First-principles data

formula  space group  method  formation energy from the elements [eV atom⁻¹]
SnGe6SeTe6  Cm  PET-OMAD-S (machine-learned potential)  -0.14